[rev-vdW-DF2//r²SCAN+rVV10] PbF2(111) in the β phase, reaction Pb* + F* + SiCl4(g) → PbCl* + SiFCl3(g) at a top Pb atom (originally bonded to 7 F), 1.35 nm² cell (remark: not checked against measurements; may include a rearrangement of the surface): ΔE_rxn for the ligand-uptake step = -0.38 eV